Computed values

HSE06 gives Cu4ZnHgSn2Se4Te4 [Amm2, #38] (remark: doubtful: it includes the strain energy of another functional's geometry) a formation energy referenced to the Fmm2 phases of Cu2HgSnSe2Te2 and Cu2ZnSnSe2Te2 of 3.794 meV/atom.